SiCl4 adsorbed on Cu(100), with half a layer of Cl in fourfold hollows (c(2×2)), molecular adsorbate, areal density 0.99 nm⁻²; r2SCAN+rVV10; shortest nonbonded distance from adsorbate Cl to surface Cl: 3.60 Å; largest change in Si-Cl bond length on adsorption: 0.002 Å